Compound & Symmetry & Method & Estimated E$_{abs}$ (Eu²⁺, lowest 4f→5d) [eV] \\
\hline
CaS$_{2}$Se$_{2}$SiSr & Pnma & r2SCAN+U ΔSCF, scaled to measurement & 2.62 \\
strontium hydride iodide & P4/nmm & r2SCAN+U ΔSCF, scaled to measurement & 2.64 \\
NO$_{4}$PSr$_{3}$ & Cc & r2SCAN+U ΔSCF, scaled to measurement & 2.32 \\
BaCaSiO$_{4}$ & Pnma & r2SCAN+U ΔSCF, scaled to measurement & 3.24 \\
CsH$_{6}$KSi$_{2}$ & R$\bar{3}$m & r2SCAN+U ΔSCF estimate, scaled to measurement & 2.70 \\